DFT results

[rev-vdW-DF2] the reaction PtCl2(CO)2(g) + 2 SiH3CH3(g) → PtSi(s) + SiCl2(g) + 2 CO(g) + 3 H2(g) + 2 CH3(g) (remark: this method missed its lab check, putting depositions too far uphill): electronic reaction energy = 3.86 eV, reaction free energy with each gas at 1 bar (200 °C) = 0.25 eV, reaction free energy with each gas at 1 bar (300 °C) = -0.41 eV, reaction free energy with each gas at 1 bar (400 °C) = -1.06 eV
[r²SCAN+rVV10//rev-vdW-DF2] overall reaction MoOCl3(g) + (3/2) H2(g) = Mo(s) + (1/2) O2(g) + 3 HCl(g) (remark: this method missed its lab check, putting depositions too far uphill): electronic reaction energy = 2.96 eV, reaction free energy with each gas at 1 bar (200 °C) = 2.45 eV, reaction free energy with each gas at 1 bar (300 °C) = 2.34 eV, reaction free energy with each gas at 1 bar (400 °C) = 2.24 eV
[optB88-vdW//rev-vdW-DF2] reaction Ti(N(CH3)2)4(g) + 2 SiH3N(CH3)2(g) → TiSi2(s) + 6 CH3NCH2(g) + 6 H2(g) (remark: this method missed its lab check, putting depositions too far uphill): electronic reaction energy = 7.99 eV, reaction free energy with each gas at 1 bar (200 °C) = 1.20 eV, reaction free energy with each gas at 1 bar (300 °C) = 0.03 eV, reaction free energy with each gas at 1 bar (400 °C) = -1.16 eV
[optB88-vdW//rev-vdW-DF2] the reaction 3 Rh(C2H4)2Cp(g) + 4 SiH3CH3(g) → Rh3Si4(s) + 3 CpH(g) + 8 C2H4(g) + 13/2 H2(g) (remark: this method missed its lab check, putting depositions too far uphill): electronic reaction energy = -0.63 eV, reaction free energy with each gas at 1 bar (200 °C) = -7.85 eV, reaction free energy with each gas at 1 bar (300 °C) = -9.21 eV, reaction free energy with each gas at 1 bar (400 °C) = -10.56 eV
[r²SCAN+rVV10//rev-vdW-DF2] the reaction Co(Me-amd)2(g) + 4 SiH2I2(g) → CoSi2(s) + 2 CH3NC(CH3)NCH2(g) + 2 SiI4(g) + 5 H2(g), Me-amd: N,N'-dimethylacetamidinate (remark: this method missed its lab check, putting depositions too far uphill): electronic reaction energy = 0.48 eV, reaction free energy with each gas at 1 bar (200 °C) = -1.77 eV, reaction free energy with each gas at 1 bar (300 °C) = -2.15 eV, reaction free energy with each gas at 1 bar (400 °C) = -2.54 eV
[rev-vdW-DF2] the reaction 1/2 [RhCl3]2(g) + Si2H6(g) → RhSi(s) + SiHCl3(g) + 5/2 H2(g) (remark: this method missed its lab check, putting depositions too far uphill): electronic reaction energy = -6.02 eV, reaction free energy with each gas at 1 bar (200 °C) = -6.96 eV, reaction free energy with each gas at 1 bar (300 °C) = -7.13 eV, reaction free energy with each gas at 1 bar (400 °C) = -7.30 eV
[RPBE//rev-vdW-DF2] reaction 49/6 NiAl(s) + Ni(tmeda)Cl2(g) → 11/6 Ni5Al3(s) + 2 AlN(s) + 2 C(s) + 1/3 [AlCl3]2(g) + 4 CH4(g), tmeda: tetramethylethylenediamine (remark: this method missed its lab check, putting depositions too far uphill): electronic reaction energy = -7.34 eV, reaction free energy with each gas at 1 bar (200 °C) = -9.83 eV, reaction free energy with each gas at 1 bar (300 °C) = -10.26 eV, reaction free energy with each gas at 1 bar (400 °C) = -10.68 eV
[r²SCAN+rVV10//rev-vdW-DF2] reaction 1/2 [RhCl(CO)2]2(g) + HCHO(g) → Rh(s) + 3 CO(g) + 1/2 H2(g) + HCl(g) (remark: this method missed its lab check, putting depositions too far uphill): electronic reaction energy = 2.21 eV, reaction free energy with each gas at 1 bar (200 °C) = -0.02 eV, reaction free energy with each gas at 1 bar (300 °C) = -0.43 eV, reaction free energy with each gas at 1 bar (400 °C) = -0.83 eV